First-principles data

- MnCoGe [No. 62]: r2SCAN abs((N_↑ − N_↓)/(N_↑ + N_↓)) at E_F 84 %